With r²SCAN, we obtain for the Hf-Pt-Ag compound HfPtAg (space group P4/nmm) an ε″ (interband, 3 eV) of 16 and an ε″ (interband, 5 eV) of 14.
Calculations on the Sr-Pd-In-Sn compound Sr<sub>3</sub>PdIn<sub>3</sub>Sn<sub>2</sub> (space group P-62m) with r²SCAN yield a calculated E<sub>gap</sub> with SO coupling of 0.00 eV.
With r2SCAN+rVV10, we obtain for C<sub>30</sub>H<sub>24</sub>CdN<sub>4</sub>O<sub>8</sub> (space group P-1) an energy above hull (E<sub>hull</sub>) of 167 meV per atom, an atomisation energy per atom of 5.22 eV atom⁻¹ and a ρ of 1.73 g/cm³.
With r²SCAN, we obtain for silver zirconium fluoride (Ag<sub>6</sub>ZrF<sub>12</sub>) (space group R-3) an ω<sub>p</sub> of 0.51 eV, an rms Fermi velocity ⟨v_F²⟩^(1/2) of 0.54 ×10⁵ m/s, a resistivity–mean free path product (ρλ) of 108 ×10⁻¹⁶ Ω m², a lowest plasma frequency ω<sub>p</sub> of 0.36 eV, a Drude plasma energy (maximum over directions) of 0.57 eV and a product of bulk resistivity and mean free path (ρ<sub>0λ</sub>) along the optimal axis of 89.3 ×10⁻¹⁶ Ω m².
With r²SCAN, we obtain for the Sr-Ca-Ga compound SrCa<sub>5</sub>Ga<sub>6</sub> (space group Cmmm) a maximum ρλ over the transport axes of 24.3 ×10⁻¹⁶ Ω m².
With r2SCAN+rVV10, we obtain for cobalt aluminum selenide (CoAl<sub>2</sub>Se<sub>4</sub>) (space group R-3m) a stiffness coefficient c<sub>11</sub> of 102 GPa, a stiffness coefficient c<sub>12</sub> of 35.6 GPa, a stiffness coefficient c<sub>13</sub> of 12.7 GPa, a stiffness coefficient c<sub>33</sub> of 49.5 GPa, a stiffness coefficient c<sub>44</sub> of 10.9 GPa and a stiffness coefficient c<sub>14</sub> of -1.8 GPa.
Calculations on GdPd2Ge (space group Pnma) with r²SCAN yield a stiffness coefficient c<sub>44</sub> of 31.3 GPa, a stiffness coefficient c<sub>55</sub> of 53.9 GPa and a stiffness coefficient c<sub>66</sub> of 46.7 GPa.
With r²SCAN, we obtain for lanthanum cobalt palladium germanide (La<sub>2</sub>CoPd<sub>3</sub>Ge<sub>4</sub>) (space group P4mm) an average Bader volume of La of 21.1 Å3, an average Bader volume of Co of 14.6 Å3, an average Bader volume of Pd of 19.7 Å3 and an average Bader volume of Ge of 17.7 Å3.
Calculations on NaSbTeO<sub>6</sub> (space group P-31c) with r²SCAN yield a per-atom electron population of the occupied Te(5p) states of 1.3, a centroid of the occupied Te 5p PDOS (E<sub>VBM</sub> = 0) of -4.77 eV, a per-atom electron population of the occupied O(2p) states of 5.0 and a centroid of the occupied O 2p PDOS (E<sub>VBM</sub> = 0) of -1.91 eV.
Calculations on CuV3O8 (space group Cm) with r²SCAN yield an incompressibility of 80 GPa.
With r²SCAN, we obtain for dysprosium selenide (DySe<sub>2</sub>) (space group P4/nmm) a stiffness coefficient c<sub>11</sub> of 140 GPa, a stiffness coefficient c<sub>12</sub> of 72.3 GPa, a stiffness coefficient c<sub>13</sub> of 43.8 GPa, a stiffness coefficient c<sub>33</sub> of 159 GPa, a stiffness coefficient c<sub>44</sub> of 40.3 GPa and a stiffness coefficient c<sub>66</sub> of 31.1 GPa.
With r²SCAN, we obtain for Ti8FeNi3 (space group P4/mmm) a per-atom electron population of the occupied Ti(3d) states of 3.0, a normalized first moment of the occupied Ti 3d projected density of states about E<sub>F</sub> of -1.56 eV, a per-atom electron population of the occupied Fe(3d) states of 7.0, a normalized first moment of the occupied Fe 3d projected density of states about E<sub>F</sub> of -1.80 eV, a per-atom electron population of the occupied Ni(3d) states of 8.8 and a normalized first moment of the occupied Ni 3d projected density of states about E<sub>F</sub> of -2.51 eV.
Calculations on ordered Zr<sub>0.5</sub>Ti<sub>0.5</sub>Si (space group Pmn2<sub>1</sub>) with r²SCAN yield a stiffness coefficient c<sub>11</sub> of 271 GPa, a stiffness coefficient c<sub>12</sub> of 113 GPa, a stiffness coefficient c<sub>13</sub> of 78.3 GPa, a stiffness coefficient c<sub>22</sub> of 237 GPa, a stiffness coefficient c<sub>23</sub> of 80.4 GPa and a stiffness coefficient c<sub>33</sub> of 311 GPa.
With r2SCAN+U+rVV10, we obtain for Na2PbNiCl6 (space group R3) an electron effective mass of 43.00 m_0.
Calculations on cesium technetium bromide (CsTcBr<sub>6</sub>) (space group C2/m) with r2SCAN+rVV10 yield a J<sub>s</sub> of 0.099 T and an electron spin polarisation at ε<sub>F</sub> of 45 %.
Calculations on Sr2RuCuN (space group P4/mmm) with r²SCAN yield an abs. cross section per particle volume (small sphere in water, 400–700 nm) of 29 μm²/μm³ and an abs. cross section per particle volume (small sphere in water, 700–1350 nm) of 7.1 μm²/μm³.
Calculations on the Sr-Cu-Au compound Sr<sub>6</sub>CuAu<sub>2</sub> (space group Pnnm) with r²SCAN yield a DOS at the Fermi level of 0.58 per eV per atom.
Calculations on ScNiB3 (space group Cmcm) with r²SCAN yield a per-atom electron population of the occupied Sc(3d) states of 1.9, a normalized first moment of the occupied Sc 3d projected density of states about E<sub>F</sub> of -3.21 eV, a per-atom electron population of the occupied Ni(3d) states of 8.7, a normalized first moment of the occupied Ni 3d projected density of states about E<sub>F</sub> of -2.70 eV, a per-atom electron population of the occupied B(2p) states of 2.6 and a normalized first moment of the occupied B 2p projected density of states about E<sub>F</sub> of -4.40 eV.
Calculations on magnesium rhodium phosphide (Mg<sub>3</sub>Rh<sub>5</sub>P<sub>2</sub>) (space group P4/mbm) with r²SCAN yield an average Bader volume of Mg of 5.6 Å3, an average Bader volume of Rh of 20.9 Å3 and an average Bader volume of P of 13.1 Å3.
Calculations on copper iron chloride (Cu<sub>2</sub>FeCl<sub>6</sub>) (space group Ima2) with r2SCAN+U+rVV10 yield a per-atom electron population of the occupied Cu(3d) states of 9.6, a centroid of the occupied Cu 3d PDOS (E<sub>VBM</sub> = 0) of -2.46 eV, a per-atom electron population of the occupied Fe(3d) states of 5.8, a centroid of the occupied Fe 3d PDOS (E<sub>VBM</sub> = 0) of -6.20 eV, a per-atom electron population of the occupied Cl(3p) states of 5.5 and a centroid of the occupied Cl 3p PDOS (E<sub>VBM</sub> = 0) of -2.60 eV.
With r²SCAN, we obtain for the Co-Ir compound Co<sub>3</sub>Ir (space group Pmm2) a per-atom electron population of the occupied Co(3d) states of 7.7, a normalized first moment of the occupied Co 3d projected density of states about E<sub>F</sub> of -2.67 eV, a per-atom electron population of the occupied Ir(5d) states of 8.0 and a normalized first moment of the occupied Ir 5d projected density of states about E<sub>F</sub> of -3.64 eV.
With r2SCAN+rVV10, we obtain for Cs<sub>4</sub>SiS<sub>4</sub> (space group P4<sub>2</sub>/nmc) an effective mass of conduction electrons within the a–b plane of 0.69 m_0 and a m<sub>e</sub>*[001] of 0.62 m_0.
Calculations on thallium manganese vanadium selenide (Tl<sub>3</sub>Mn<sub>2</sub>VSe<sub>6</sub>) (space group C2/m) with HSE06 yield a calculated band gap of 0.00 eV.
Calculations on CdSbI (space group P2<sub>1</sub>/m) with r2SCAN+rVV10 yield a stiffness coefficient c<sub>44</sub> of 15.4 GPa, a stiffness coefficient c<sub>55</sub> of 6.7 GPa, a stiffness coefficient c<sub>66</sub> of 7.6 GPa, a stiffness coefficient c<sub>15</sub> of 7.1 GPa, a stiffness coefficient c<sub>25</sub> of 3.9 GPa and a stiffness coefficient c<sub>35</sub> of 4.3 GPa.